Calculated properties

With DFT (r2SCAN), we obtain for NiRuSi₂Y (I-4m2, No. 119) a mean Bader basin volume (Y) of 14.5 Å³, a mean Bader basin volume (Ni) of 13.7 Å³, a mean Bader basin volume (Ru) of 19.7 Å³ and a mean Bader basin volume (Si) of 15.0 Å³.
With r2SCAN+rVV10, we obtain for Br₇Cs₃Sn₂ (I4/mmm, No. 139) a mean Bader basin volume (Cs) of 42.1 Å³, a mean Bader basin volume (Sn) of 21.8 Å³ and a mean Bader basin volume (Br) of 42.4 Å³.
Calculations on MgPd7Sb2 (I4/mmm) with DFT (r2SCAN) yield a mean Bader basin volume (Mg) of 5.5 Å³, a mean Bader basin volume (Pd) of 19.0 Å³ and a mean Bader basin volume (Sb) of 18.8 Å³.
With DFT (r2SCAN), we obtain for AuIrMg₂ (Fm-3m, No. 225) a mean Bader basin volume (Mg) of 5.1 Å³, a mean Bader basin volume (Ir) of 27.6 Å³ and a mean Bader basin volume (Au) of 25.4 Å³.
Calculations on SmZnTl (P63/mmc) with DFT (r2SCAN) yield a mean Bader basin volume (Sm) of 20.8 Å³, a mean Bader basin volume (Zn) of 19.7 Å³ and a mean Bader basin volume (Tl) of 31.1 Å³.
With DFT (r2SCAN), we obtain for Y2Mg3Ag4 (P-3m1) a mean Bader basin volume (Y) of 16.9 Å³, a mean Bader basin volume (Mg) of 9.0 Å³ and a mean Bader basin volume (Ag) of 32.9 Å³.
With r2SCAN+rVV10, we obtain for GeHg₂Se₄ (I-4, No. 82) a mean Bader basin volume (Hg) of 26.0 Å³, a mean Bader basin volume (Ge) of 15.9 Å³ and a mean Bader basin volume (Se) of 29.2 Å³.
With DFT (r2SCAN), we obtain for In₅MgSc₂ (Amm2, No. 38) a mean Bader basin volume (Sc) of 13.7 Å³, a mean Bader basin volume (Mg) of 7.9 Å³ and a mean Bader basin volume (In) of 28.9 Å³.